ZrCl, sheet by DFT (PBEsol) (remark: doubtful) → electronic density of states near the Fermi level (within about 0.2 eV) 0.250 states/eV per atom
Zn4P2IBr (P3m1), 2 + 2 superlattice by DFT-LDA → cell volume per atom 22.7 Å3/atom